Computed values

formula, symmetry, method, remark, result
columbite nickel niobate, -, HSE06 hybrid DFT, -, maximum absolute local magnetic moment on Ni (atomic-sphere integration) 1.72 μ_B
MnIn2HfO6, #146, HSE06 hybrid DFT, -, maximum absolute local magnetic moment on Mn (atomic-sphere integration) 4.22 μ_B
BaDyFe4O7, #4, HSE06 hybrid DFT, 4f moments left out, maximum absolute local magnetic moment on Fe (atomic-sphere integration) 3.75 μ_B; maximum absolute local magnetic moment on O (atomic-sphere integration) 0.20 μ_B
Ba3La2Cr2Ti3O15, #65, HSE06 hybrid DFT, -, maximum absolute local magnetic moment on Cr (atomic-sphere integration) 2.38 μ_B
CrRhO4, #14, HSE06 hybrid DFT, -, maximum absolute local magnetic moment on Cr (atomic-sphere integration) 1.94 μ_B; maximum absolute local magnetic moment on Rh (atomic-sphere integration) 0.48 μ_B; maximum absolute local magnetic moment on O (atomic-sphere integration) 0.19 μ_B
BaFe2AmO5, #123, HSE06 hybrid DFT, -, maximum absolute local magnetic moment on Am (atomic-sphere integration) 5.54 μ_B; maximum absolute local magnetic moment on Fe (atomic-sphere integration) 3.76 μ_B; maximum absolute local magnetic moment on O (atomic-sphere integration) 0.20 μ_B
KCu3Cl6, C2/m, HSE06 hybrid DFT, -, maximum absolute local magnetic moment on Cu (atomic-sphere integration) 0.51 μ_B; maximum absolute local magnetic moment on Cl (atomic-sphere integration) 0.12 μ_B
HgIr(PO4)2, C2/m, HSE06 hybrid DFT, -, maximum absolute local magnetic moment on Ir (atomic-sphere integration) 0.52 μ_B
Tl2MnTeO6, P-31c, HSE06 hybrid DFT, -, maximum absolute local magnetic moment on Mn (atomic-sphere integration) 2.64 μ_B
MoO(OH), #11, HSE06 hybrid DFT, -, maximum absolute local magnetic moment on Mo (atomic-sphere integration) 1.71 μ_B
GeV2Br6, #12, HSE06 hybrid DFT, -, maximum absolute local magnetic moment on V (atomic-sphere integration) 2.59 μ_B
BaV13O18, #2, HSE06 hybrid DFT, -, maximum absolute local magnetic moment on V (atomic-sphere integration) 1.87 μ_B
Ag3UI2F6, #12, HSE06 hybrid DFT, -, maximum absolute local magnetic moment on U (atomic-sphere integration) 0.87 μ_B
BiNiAtO6, P-31c, HSE06 hybrid DFT, -, maximum absolute local magnetic moment on Ni (atomic-sphere integration) 1.71 μ_B
NiPtF6, #225, HSE06 hybrid DFT, -, maximum absolute local magnetic moment on Ni (atomic-sphere integration) 1.76 μ_B
MnTiV4O12, #5, HSE06 hybrid DFT, -, maximum absolute local magnetic moment on Mn (atomic-sphere integration) 4.18 μ_B; maximum absolute local magnetic moment on V (atomic-sphere integration) 0.72 μ_B